DFT results

At the DFT (r2SCAN) level, Ba$_{4}$UN$_{4}$ (C2/m) shows a density of 5.82 g/cm³, an energy above competing phases of -46 meV/atom, a cohesive energy of 4.68 eV/atom and a states at Fermi level of 0.31 per eV per atom.

According to DFT (r2SCAN), Sc$_{3}$ZrN$_{3}$ (I$\bar{4}$3m) has a density of 4.76 g/cm³, an energy above competing phases of 51 meV/atom, a cohesive energy of 6.42 eV/atom and a states at Fermi level of 0.35 per eV per atom.

According to r2SCAN+U, Ti$_{2}$VO$_{5}$ (Cmcm) has a density of 4.05 g/cm³, an energy above competing phases of 31 meV/atom and a states at Fermi level of 0.13 per eV per atom.

Measurements on Sr3AlAs3 (orthorhombic) find a density of 4.29 g/cm³ (200 K, from X-ray cell). At the DFT (r2SCAN) level, Sr$_{3}$AlAs$_{3}$ (Cmce) shows a density of 4.24 g/cm³, an energy above competing phases of -42 meV/atom and a cohesive energy of 3.79 eV/atom.

Experiment gives CuCl2 (C2/m) a cohesive energy of 2.85 eV per atom (heats of formation). Experiment gives CuCl2 (monoclinic, C2/m) a density of 3.4 g/cm³ (298 K). At the r2SCAN+rVV10 level, CuCl$_{2}$ (P$\bar{1}$) shows a density of 3.64 g/cm³, an energy above competing phases of 75 meV/atom and a cohesive energy of 2.98 eV/atom.

According to DFT (r2SCAN), ZnSO3 (Pnma) has a density of 4.44 g/cm³, an energy above competing phases of 146 meV/atom and a cohesive energy of 3.95 eV/atom.

At the HSE06+D3 level, TlLaI (P4/nmm) shows a density of 8.52 g/cm³ and an energy above competing phases of 116 meV/atom.

At the DFT (r2SCAN) level, HfTiC2 (R-3m) shows a density of 9.17 g/cm³, an energy above competing phases of 47 meV/atom, a cohesive energy of 7.55 eV/atom and a states at Fermi level of 0.12 per eV per atom.

According to DFT (r2SCAN), Sc$_{2}$Br$_{2}$Cl (C2/m) has a density of 3.37 g/cm³, an energy above competing phases of 1 meV/atom and a cohesive energy of 4.16 eV/atom.

According to DFT (r2SCAN), Y$_{2}$NS (R$\bar{3}$m) has a density of 5.24 g/cm³, an energy above competing phases of 9 meV/atom, a cohesive energy of 6.10 eV/atom and a states at Fermi level of 0.31 per eV per atom.

At the DFT (r2SCAN) level, KMg$_{2}$Al$_{3}$Si$_{2}$O$_{10}$F$_{2}$ (C2) shows a density of 2.90 g/cm³, an energy above competing phases of 14 meV/atom and a cohesive energy of 5.95 eV/atom.

Experiment gives BaSe (Fm-3m) a density of 5.02 g/cm³ (cubic, 298 K) and a cohesive energy of 800 kJ/mol (heats of formation). According to r2SCAN+rVV10, rock-salt BaSe (Fm$\bar{3}$m) has a density of 4.98 g/cm³, an energy above competing phases of -340 meV/atom and a cohesive energy of 4.86 eV/atom.